Simulation summary

According to HSE, a Mg–In defect pair (Mg_Ga–In_Ga) in monoclinic Ga2O3 has a net spin moment (charge +1) of 2 μB, a net spin moment (charge 0) of 1 μB and a net spin moment (charge -1) of 0 μB.